Formula, Symmetry, System, Method, Electron affinity (EA) [eV]
farringtonite trimagnesium phosphate(001), "P21/c, no. 14", "top layer a half layer of Mg, then O, from the bulk band edges", r²SCAN, 0.98